Formula; Symmetry; Case; Method; Work function [eV]
Ga3Hf4V; I4/mcm, tetragonal; (100) surface, thickness t = 10.4 Å; HSEsol; 4.00
AuGa6Ru5; Immm, orthorhombic; (001) surface, thickness t = 6.4 Å; TM; 4.82
S2Sc6SeTe3; C2/m, monoclinic; (010) surface, thickness t = 11.6 Å; r2SCAN; 3.09
Cr6Ta7; R-3m, rhombohedral; (10-11) surface, thickness t = 4.2 Å; HSEsol; 3.92
ScSi; Pnma, orthorhombic; (001) surface, thickness t = 5.3 Å; r2SCAN; 3.74
Hf2ZnC; Cmcm; (001) surface, 6.7 Å film; vdW-DF3-opt1; 4.21
TiWNi2Si2; P21/m; (010) surface, 9.0 Å film; PBEsol; 4.72
AgSr2; Pnma, orthorhombic; (100) surface, thickness t = 8.8 Å; LDA; 2.88
Ga2Ni8Sb; C2/m, monoclinic; (001) surface, thickness t = 16.4 Å; r2SCAN; 4.55
Ge2Ni2Pd; Pm, monoclinic; (010) surface, thickness t = 5.5 Å; HSE06; 4.77
MoTi2; I4/mmm, tetragonal; (001) surface, thickness t = 4.7 Å; LDA; 3.73
Pt3Ni; -; (100) film, about 8 Å thick; PBEsol; 5.56
Au5CuSn6; P-31m, trigonal; (11-20) surface, thickness t = 11.2 Å; r2SCAN; 4.45
La2SbSe; R-3m; (11-20) surface, 8.9 Å film; HSE06; 3.04
Al3Ni2Rh; P4/mmm, tetragonal; (101) surface, thickness t = 13.8 Å; HSE06; 4.29
Au3Ga2Al; -; (001) film, about 10 Å thick ({001} on the underlying tetragonal axes); r2SCAN; 4.11